Cd₃Hg₂Zn₃S₈ (#156), neutral Cd self-interstitial (Cdᵢ), 48-atom cell, from the pure elements; MACE-MPA-0 (machine-learned potential); formation energy: 1.51 eV
Hf₂V₂C₃N (#47), neutral H in an interstitial position (Hᵢ), 32-atom cell, from the pure elements; HSE06 (remark: doubtful: it includes the strain energy of another functional's geometry); formation energy: 1.03 eV
HfZr₃S₆Se₂ (#1), neutral Li in an interstitial position (Liᵢ), 24-atom cell, from the pure elements; r2SCAN+D3(BJ)-ATM (remark: doubtful: it includes the strain energy of another functional's geometry); formation energy: -1.88 eV
NaLaTi₂O₆ (#146), neutral Ti on the La site (TiLa), 40-atom cell, from the pure elements; PET-OMat-S (machine-learned potential); formation energy: 2.81 eV
Ga₆Te₄SeS, neutral Te vacancy (VTe) (site 4 of 4) in a sheet, 60-atom cell, from the pure elements; GGA-PBEsol; formation energy: 1.85 eV
MnGa2S3Te (P1), neutral S vacancy (site 2 of 3), 35-atom cell, from the pure elements; r²SCAN; formation energy: 2.95 eV
LaTiGe3 (P63/mmc), neutral Ge vacancy, 30-atom cell, from the pure elements; HSE06 (remark: doubtful: it includes the strain energy of another functional's geometry); formation energy: 2.12 eV
CaRhZn (#12), neutral Rh on the Zn site (RhZn), 36-atom cell, from the pure elements; HSE06 (remark: doubtful: it includes the strain energy of another functional's geometry); formation energy: -0.07 eV
In4Ga3AlSe8 (P-42m), neutral Al-on-In antisite, 32-atom cell, from the pure elements; r2SCAN+SOC (remark: doubtful: it includes the strain energy of another functional's geometry); formation energy: 0.68 eV
Mg₃HgS₄ (#65), neutral Mg vacancy (VMg) (site 2 of 2), 32-atom cell, from the pure elements; r2SCAN+D3(BJ); formation energy: 5.21 eV
gunningite (H₂ZnSO₅), neutral O vacancy (VO) (next to 1 H and 1 S), 36-atom cell, from the pure elements; GGA-PBEsol; formation energy: 3.01 eV
Cu₃ZnAl₂ (#74), neutral Cu vacancy (VCu) (14-fold site), 24-atom cell, from the pure elements; SevenNet-l3i5 (machine-learned potential) (remark: doubtful: it relaxed to a cell whose proportions differ from the given one's by over 8%); formation energy: 0.19 eV
Cu₃BiO₄ (#223), neutral H in an interstitial position (Hᵢ), 32-atom cell, from the pure elements; PET-MAD-S 1.6 (machine-learned potential); formation energy: 0.44 eV
YbCuAl₂ (#12), neutral Cu vacancy (VCu) (site 2 of 2), 36-atom cell, from the pure elements; SevenNet-l3i5 (machine-learned potential); formation energy: 0.83 eV
LaMnRuP₂ (#119), neutral P self-interstitial (Pᵢ), 25-atom cell, from the pure elements; SevenNet-l3i5 (machine-learned potential); formation energy: 1.19 eV
Cd₄Zn₃S₄Se₃ (#160), neutral Zn self-interstitial (Znᵢ), 42-atom cell, from the pure elements; GGA-PBEsol; formation energy: 2.21 eV
SnSTe (#160), neutral S vacancy (VS) (site 1 of 2), 24-atom cell, from the pure elements; GGA-PBEsol; formation energy: 1.20 eV
CdHgZn₂Se₄ (#25), neutral Cd vacancy (VCd), 32-atom cell, from the pure elements; r2SCAN+SOC (remark: doubtful: it includes the strain energy of another functional's geometry); formation energy: 3.38 eV
Pd2AuIn (P4/mmm), neutral Au vacancy, 32-atom cell, from the pure elements; GGA-PBEsol; formation energy: 1.46 eV
Sn2Si4C5Ge (P2), neutral C vacancy (site 2 of 3), 48-atom cell, from the pure elements; LDA (remark: doubtful: it includes the strain energy of another functional's geometry); formation energy: 1.09 eV
InGa6AlN8 (F-43m), neutral N vacancy (next to 1 Al and 3 Ga), 32-atom cell, from the pure elements; r²SCAN; formation energy: 4.58 eV
Cs3As (P63cm), neutral Cs vacancy (next to 3 As and 9 Cs), 24-atom cell, Cs-rich; PET-OMat-S (machine-learned potential); formation energy: 0.53 eV
Hf₃Co₂Zn₃ (#157), neutral Zn vacancy (VZn), 24-atom cell, from the pure elements; MACE-MPA-0 (machine-learned potential); formation energy: 1.77 eV
Ti₃W (#63), neutral W on the Ti site (WTi) (14-fold site), 32-atom cell, W-rich; r2SCAN+rVV10; formation energy: 0.27 eV
YIrZn (#157), neutral Y on the Ir site (YIr) (next to 3 Y and 6 Zn), 27-atom cell, from the pure elements; PET-OMat-S (machine-learned potential); formation energy: 2.87 eV
ZrTi3V2Si6 (Pm), neutral Ti vacancy (next to 8 Si, 2 Ti and 2 V), 24-atom cell, from the pure elements; HSE06 (remark: doubtful: it includes the strain energy of another functional's geometry); formation energy: 2.29 eV
MgHfTi₂O₇ (#5), neutral Ti vacancy (VTi), 33-atom cell, from the pure elements; r2SCAN+rVV10 (remark: doubtful: it includes the strain energy of another functional's geometry); formation energy: 16.30 eV
Zr₄GeSi (#124), neutral H in an interstitial position (Hᵢ), 24-atom cell, from the pure elements; PET-OMat-S (machine-learned potential); formation energy: -0.79 eV
K₃LiIrO₄ (#15), neutral Li vacancy (VLi), 36-atom cell, from the pure elements; PET-OMat-S+D3(BJ) (machine-learned potential); formation energy: 3.08 eV
Na₂ThF₆ (#162), neutral F vacancy (VF), 27-atom cell, from the pure elements; HSE06 (remark: doubtful: it includes the strain energy of another functional's geometry); formation energy: 6.70 eV
Ti₃Bi (#5), neutral Bi on the Ti site (BiTi) (14-fold site), 32-atom cell, Ti-rich; GGA-PBEsol; formation energy: 1.80 eV
Fe₂PtPdNi₈ (#123), neutral Pd vacancy (VPd), 48-atom cell, from the pure elements; r²SCAN; formation energy: 1.14 eV